Simulation summary

Q: What does PET-OMAD-S (machine-learned potential) give for trigonal Pb₃Se₂Te (P31m)?
A: The volume per atom is 37.1 Å^3/atom.

Task: estimate the DFT (r2SCAN) result for Eu3SnZnTe5 (R3m) (+3% biaxial strain in the (0001) plane, other dimensions held).
Answer: magnetization M 2.10 μB per atom

Q: What does optB88-vdW give for hexagonal AlCW₂ (P6₃/mmc) (shear strain of +3.38% between the [112̄0] and [0001] directions)?
A: The electronic DOS in a window of about ±0.2 eV centered on the Fermi energy is 0.671 states/eV per atom.

Q: What does DFT (r2SCAN) give for hexagonal Al₃CuNi₂Y₃ (P6̄2m)?
A: The electronic DOS in a window of about ±0.2 eV centered on the Fermi energy is 0.636 states/eV per atom.

Q: What does DFT (LDA) give for monoclinic AgAuNi₂Pb₄ (P2/m)?
A: The volume per atom is 20.5 Å^3/atom.

Task: estimate the HSEsol result for Y4AlS3 (I4/mmm).
Answer: electronic DOS in a window of about ±0.2 eV centered on the Fermi energy 0.216 states/eV per atom, arithmetic mean of the Voigt and Reuss shear moduli 54.98 GPa, E_Hill 135.6 GPa, stiffness matrix element C11 209.2 GPa, stiffness matrix element C12 24.29 GPa and stiffness matrix element C13 21.19 GPa

Task: estimate the DFT (r2SCAN) result for Rb2ZnF2I2 (I4/mmm).
Answer: volume per atom 27.0 Å^3/atom

Task: estimate the N12 result for monoclinic MoO₄Zn₂ (C2/c).
Answer: computed VBM–CBM gap 0.88 eV

Task: estimate the M05 result for orthorhombic BaO₃Si (P2₁2₁2₁) (-3.6% (100) biaxial strain, out-of-plane dimension fixed).
Answer: computed minimum direct band gap 8.178 eV

Task: estimate the DFT (PBEsol) result for hexagonal Co₇Mo (P6̄m2).
Answer: density 9.850 g cm⁻³, average nearest-neighbor distance ⟨dNN⟩ 2.438 Å, a 4.990 Å, c lattice constant 3.975 Å and average of the 12 shortest interatomic distances from the Mo site 2.489 Å

Task: estimate the DFT (PBEsol) result for trigonal O₆SrV₂ (P3̄1m).
Answer: computed VBM–CBM gap 1.68 eV

Q: What does rev-vdW-DF2 give for rhombohedral Ge₂H₂O₃ (R3̄)?
A: The volume per atom is 13.5 Å^3/atom.

Q: What does DFT (r2SCAN) give for trigonal CuTe₂Y (P3̄m1)?
A: The formation energy per atom is -0.98 eV per atom.

Q: What does MACE-MPA-0 (machine-learned potential) give for rhombohedral CrNbTaTiW₄ (R3̄m) (R3̄m ordering, 100% unlike pairs)?
A: The speed of sound (shear waves, polycrystal) is 2.568 km/s and the Debye temperature from elastic constants is 339.2 K.

Task: estimate the DFT (r2SCAN) result for tetragonal MoNb₂Ti (P4/mmm).
Answer: a 3.213 Å, c lattice constant 6.627 Å, density 7.999 g cm⁻³, average nearest-neighbor distance ⟨dNN⟩ 2.787 Å, shortest bond length from Ti to its first coordination sphere 2.865 Å and largest Ti–ligand distance in the first coordination shell 3.313 Å

Task: estimate the rSCAN result for cubic C₆CoCs₂N₆Na (Fm3̄m).
Answer: formation energy per atom -0.28 eV per atom

Task: estimate the DFT (PBEsol) result for tetragonal Ag₃CoSc₄ (P4/mmm) (+1.2% strain applied along the [001] axis).
Answer: magnetization M 0.05 μB per atom

Task: estimate the DFT (PBEsol) result for rhombohedral KO₂Sm (R3̄m) (+1.5% strain applied along the [112̄0] axis).
Answer: c lattice constant 18.35 Å, density 5.509 g cm⁻³, average nearest-neighbor distance ⟨dNN⟩ 2.448 Å, shortest bond length from K to its first coordination sphere 2.787 Å, largest K–ligand distance in the first coordination shell 2.810 Å and average Poisson strain -0.378 %
When unstrained KO2Sm (α-NaFeO2 type, R-3m) is measured, a = 3.55, c = 18.55 Å (X-ray powder diffraction) and the density is 5.43 g/cm³ (powder, directly measured, not X-ray density).

Q: What does DFT (r2SCAN) give for Y3CuSe6 (P-1)?
A: The density is 5.278 g cm⁻³, the average nearest-neighbor distance ⟨dNN⟩ is 2.624 Å, the a is 4.279 Å, the unit cell dimension b is 6.969 Å, the c lattice constant is 8.762 Å and the first-shell ⟨d⟩ at the Se site is 2.723 Å.

Q: What does SevenNet-0 (machine-learned potential) give for hexagonal GaPdU (P6̄2m)?
A: The volume per atom is 19.5 Å^3/atom.

Task: estimate the DFT (PBEsol) result for monoclinic Bi₂LiNbSe₆ (C2/m) (remark: doubtful: the gap is so narrow that the bands may be inverted).
Answer: mh* (harmonic average over directions) 0.334 m_e

Q: What does PET-MAD-S 1.6 (machine-learned potential) give for trigonal As₃BiCa₃Mg₆Sb₂ (P31m)?
A: The softest optical mode frequency at q = 0 (negative if unstable) is 74.59 1/cm.

Task: estimate the DFT (r2SCAN) result for cubic CrIrMn₂ (Fm3̄m) (remark: doubtful: the run may have ended in a false, metastable or unconverged electronic or spin state).
Answer: volume per atom 14.6 Å^3/atom

Q: What does r2SCANh give for trigonal Pb₃SeTe₂ (P3̄m1)?
A: The computed VBM–CBM gap is 1.17 eV.